DFT results

| formula | symmetry | system | theory | remark | result |
|---|---|---|---|---|---|
| Ge3≡Ge• dangling bond near the GeO2/Ge(111) interface | - | Ge side of interface 1, d = 1.0 Å | HSE06 hybrid DFT | one site in one model; this method failed its lab check on Si and SiC | transition level above valence band of Ge (0/-1) 0.13 eV; transition level below conduction band of Ge (0/-1) 0.54 eV; transition level above valence band of amorphous GeO2 (0/-1) 3.42 eV; transition level below conduction band of amorphous GeO2 (0/-1) 1.77 eV |
| surface reaction RhCl(CO)2_ads → Rh(CO)2_ads + Cl_ads on Rh(111) with 6.0 × 10¹⁴ cm⁻² of preadsorbed NH | - | slab area 1.01 × 10⁻¹⁴ cm² per cell | harmonic transition-state theory on RPBE//rev-vdW-DF2 | the layer rearranges into a higher form than its reference, and a lower one may exist; the barrier may be too high, as the path starts above the reactants' lowest state; the saddle has no imaginary mode on a rigid slab; may be too fast, as any rise to the separated fragments isn't counted | log10 of the forward rate constant in s⁻¹ (200 °C) 7.8; log10 of the forward rate constant in s⁻¹ (300 °C) 8.8; log10 of the forward rate constant in s⁻¹ (400 °C) 9.5 |
| gas-phase reaction SiMe3(acac) → SiMe2(acac) + Me | - | acac: acetylacetonato | PBE0-D3(BJ) | - | Si-C distance to the leaving ligand in the reactant 1.864 Å; total Wiberg-Mayer bond order to the leaving ligand 0.88; relaxed force constant of the bond that breaks 290 N/m; Bader charge on the leaving ligand in the reactant -0.70 e; electronic dissociation energy to unrelaxed fragments 431 kJ/mol |
| Pca2₁ ZrO2 with Y on 6.25% and Ta on 6.25% of the cation sites | - | (001)-oriented film, ε = +2% (biaxial), one Zr28Y2Ta2O64 special quasirandom structure, monodomain, x1 along the long cell axis, x3 along P referenced to fluorite | DFT (PBEsol) | not checked against measurements | piezoelectric constant e33 -2.25 C/m²; piezoelectric constant e31 -3.11 C/m²; piezoelectric constant e32 -2.17 C/m²; piezoelectric constant e15 -0.59 C/m²; piezoelectric constant e24 0.60 C/m² |
| bare TiN(100) | - | N atom (bonded to 2 C and Hf, and to Ti of the surface; N-C 1.46 to 1.47 Å, N-Hf 2.20 Å, N-surface Ti 2.29 Å; one of 2 alike) of intact adsorbed Hf(NMe2)4, coverage 0.86 per nm² | r2SCAN ΔSCF on r2SCAN+rVV10 geometries | its lab check passed, but had no case like this; the hole is probably overscreened in this small cell | core-level N 1s binding energy (from the Fermi level, calibrated to one measured line) 399.21 eV; core-level N 1s binding-energy shift (relative to the substrate's own line) 1.99 eV; final-state (screening) part of the N 1s shift (relative to the substrate's own line) 1.29 eV |
| reaction NH* + O* → OH* + N* on Si-terminated CoSi2(111) precovered with 5.4 SiCl per nm² | - | slab area 1.12 × 10⁻¹⁴ cm² per cell | harmonic transition-state theory on rev-vdW-DF2 | this method missed its lab check on clean surfaces' barriers; a lower minimum lies just before the saddle; only an estimate, as no saddle converged | log10 of the forward rate constant in s⁻¹ (200 °C, per site at unit coverages) 7.8; log10 of the forward rate constant in s⁻¹ (300 °C, per site at unit coverages) 9.0; log10 of the forward rate constant in s⁻¹ (400 °C, per site at unit coverages) 9.9 |
| CCHCHC(C)CHC* dissociation into CCHCHCCHC* and C* on Ir(111) | - | - | rev-vdW-DF2 | this method missed its lab check; the saddle is mainly another motion than the bond's breaking | activation barrier from the adsorbed reactant 1.46 eV |
| wurtzite GaN with Sc on 41.7% of the cation sites | - | (0001) film at +3% biaxial strain, one quasi-random Ga28Sc20N48 cell | r2SCAN+rVV10 | not checked against measurements | longitudinal sound speed along c at open circuit 6.61 km/s |
| Cu | Fm-3m | W on Cu's site | r2SCAN + defect scattering theory | - | residual resistivity in the dilute limit 17.6 μΩ cm per at.% |
| bond scission in NH2* giving NH* + H* on Si-terminated tetragonal MoSi2(112) after adsorption of an additional 16.9 Si atoms nm⁻² | - | slab area 1.24 × 10⁻¹⁴ cm² per cell | harmonic transition-state theory on rev-vdW-DF2 | this method missed its lab check on clean surfaces' barriers; the surface itself rearranges; the layer rearranges into a lower form than its reference; the layer has a lower arrangement that the search missed; may be too fast, as any rise to the separated fragments isn't counted | log10 of the backward rate constant in s⁻¹ (300 °C, per site at unit coverages) -4.4 |
| gas-phase dissociative ionization e⁻ + InCl2(SMe) → InCl2⁺ + SMe + 2 e⁻ | - | - | r2SCAN-D4//ωB97X-D3(BJ) | not checked against measurements | thermochemical threshold energy at 0 K 10.89 eV |
| amorphous phase of InGaZnO4 (3 K/ps quench) | - | O atom (bonded to 1 In and 2 Zn at 1.87 to 2.07 Å), undefected host, quenched structure no. 1 | r2SCAN meta-GGA | such values missed their lab check; a learned potential made the glass | quadrupole coupling C_Q of ¹⁷O 3.48 MHz; field-gradient asymmetry η 0.45 |